Bi2ZnCaBa in Cmc2_1, No. 36, (001)-plane biaxial strain: +1.5% by vdW-DF3-opt2 => min. optical phonon freq. at Γ (imag. as negative) 34.00 cm^-1
Co4Ni4AsP3 in I4mm by r2SCAN meta-GGA => min. optical phonon freq. at Γ (imag. as negative) 36.09 cm^-1